| compound | system | method | remark | average high-frequency dielectric constant ε∞ |
|---|---|---|---|---|
| monoclinic ZrO2 of space group P21/c doped with Gd (12.5% of cation sites) and Si (6.25% of cation sites), compensated by vacancies on 3.12% of O sites | zero external stress, random alloy modelled by one Zr26Gd4Si2O62 SQS | DFT (PBEsol) | not checked against measurements | 4.99 |